| Compound | Symmetry | Case | Functional | Remark | Result |
|---|---|---|---|---|---|
| ordered Ta₀.₂₅Nb₀.₇₅As₀.₅P₀.₅ | Cm, #8 | - | r²SCAN | - | average distance between Nb and its 6 nearest neighbours 2.584 Å; average distance between Ta and its 6 nearest neighbours 2.578 Å |
| Ge₆S₃SeTe₂ | P1, #1 | neutral Ge_S (5-fold site), relative to the pure elements, supercell of 24 atoms | HSE06 | doubtful: it includes the strain energy of another functional's geometry | formation energy 1.58 eV |
| HfNb₃O₆ | R3̄, #148 | Br_O (3-fold site), 1 in every 24 substituted | HSE06 | - | cell parameter a 8.195 Å; c lattice constant 14.58 Å; avg. dopant–NN distance (3 neighbors) 2.639 Å; ΔV/V (per-atom volumes) 2.159 % |
| Sr3ZnPtO6 | R-3c | - | GW (G₀W₀@PBEsol) | - | computed widest gap in the density of states around E_F 3.955 eV; computed electronic gap between occupied and empty levels 3.955 eV |
| CsLuTe₂ | R3̄m, #166 | - | r²SCAN | - | computed smallest direct gap 2.302 eV |
| CuInW2O8 | P2 | neutral O vacancy (site 2 of 4), 24-atom cell | WC | - | computed widest gap in the density of states around E_F 0.495 eV; computed electronic gap between occupied and empty levels 0.495 eV |
| sodium azide (NaN₃) | R3̄m, #166 | neutral v_Na, periodic cell with 32 atoms | PBEsol | - | net spin magnetic moment per cell 0.997 μB; maximum atom-resolved spin moment 0.040 μB |
| Hf₂ZrSnS₈ | C2/m, #12 | ultrathin sheet, 1-layer | LDA | - | electron affinity 5.78 eV |